{"compound": "Cu2PoO4", "space_group": "No. 88", "method": "r²SCAN+U", "density [g/cm³]": 8.42, "energy above competing phases [meV/atom]": 3}
{"compound": "Ir6BeGa4Al", "space_group": "P4mm", "method": "LDA", "density [g/cm³]": 15.73, "energy above competing phases [meV/atom]": 1, "states at Fermi level [per eV per atom]": 0.14}
{"compound": "AlV2F12", "space_group": "P21", "method": "r²SCAN+U+rVV10", "density [g/cm³]": 3.41, "energy above competing phases [meV/atom]": 29, "states at Fermi level [per eV per atom]": 0.59}
{"compound": "Er2RhSi3", "space_group": "No. 69", "method": "r²SCAN+rVV10", "density [g/cm³]": 7.82, "energy above competing phases [meV/atom]": 13, "states at Fermi level [per eV per atom]": 0.28}